First-principles data

At the PBEsol level, GaN4ScY2 [I-4m2] shows a volume of 13 Å³/atom. According to HSE06+D3(BJ), NbW2S3Te2Se [Cm] has a calculated band gap of 0.0 eV. At the r²SCAN level, KO3Ru [R-3] shows a volume of 14 Å³/atom. At the SevenNet-l3i5 (machine-learned potential) level, FeMn2Si [F-43m] shows a shear modulus (Hill average) of 67.04 GPa, a Young's modulus (Hill average) of 183.0 GPa, an elastic constant C11 of 255.9 GPa, an elastic constant C12 of 209.8 GPa, an elastic constant C44 of 131.9 GPa and a Poisson's ratio (Hill average) of 0.365. At the optB88-vdW level, Bi2Zn [P-3m1] (+3.6% [1-100]/[0001] shear strain) shows a mean Fermi velocity of 6.516 10⁵ m/s and a shear stress of -0.003 GPa. According to LDA, R-Nb2O5 (+0.75% biaxial strain parallel to (100)) has a calculated smallest direct gap of 2.891 eV. When unstrained Nb2O5 (orthorhombic, Pbam) is measured, the band gap is 3.5 eV. According to SevenNet-0 (machine-learned potential), CuIrNi6 [P4/mmm] has a volume of 11 Å³/atom. According to SCAN, Mn3O2Sn2 [R-3m] (remark: doubtful) has a volume of 18 Å³/atom. At the r²SCAN level, Ag2AlTi [P4/mmm] shows an elastic constant C33 of 134.1 GPa, an elastic constant C44 of 77.69 GPa, a largest spin moment on one atom of 1.061 μB, a Poisson's ratio (Hill average) of 0.316, a longitudinal speed of sound in a polycrystal of 4.965 km/s and a transverse speed of sound in a polycrystal of 2.575 km/s. At the SG4 level, A15 NiV3 (uniaxial [111] strain of -3%, laterally clamped) shows a density of states within about 0.2 eV of the Fermi level of 1.432 states/eV per atom, an energy relative to the unstrained cell of 12.27 meV/atom and a uniaxial stress, positive in tension of -10.63 GPa. At the PBEsol level, Co4CuPt5 [P4/mmm] shows a volume of 13 Å³/atom. At the SevenNet-l3i5 (machine-learned potential) level, CdCu2SiTe4 [Ama2] shows a volume of 29 Å³/atom.